DFT results

compound, space group, case, functional, result
alpha-As2Se3, -, W at an interstitial site, r2SCAN+rVV10, "distance from the W atom to its nearest neighbour, Se (charge +3) 2.57 Å; distance from the W atom to its nearest neighbour, Se (charge +2) 2.32 Å; distance from the W atom to its nearest neighbour, Se (charge +1) 2.32 Å; distance from the W atom to its nearest neighbour, Se (charge 0) 2.31 Å; distance from the W atom to its nearest neighbour, Se (charge -2) 2.25 Å"
cristobalite-like GeSe2, I-42d, W on Ge's site, DD-RSH-CAM, "distance from the W atom to its nearest neighbour, Se (charge +2) 2.31 Å; displacement of the W atom from the lattice site (charge +2) 0.02 Å; distance from the W atom to its nearest neighbour, Se (charge +1) 2.35 Å; displacement of the W atom from the lattice site (charge +1) 0.01 Å; distance from the W atom to its nearest neighbour, Se (charge 0) 2.40 Å; displacement of the W atom from the lattice site (charge 0) 0.01 Å"
ZnSe, -, W at an interstitial site, HSE06, "distance from the W atom to its nearest neighbour, Se (charge +3) 2.73 Å; distance from the W atom to its nearest neighbour, Zn (charge +2) 2.60 Å; distance from the W atom to its nearest neighbour, Zn (charge +1) 2.58 Å; distance from the W atom to its nearest neighbour, Zn (charge 0) 2.58 Å"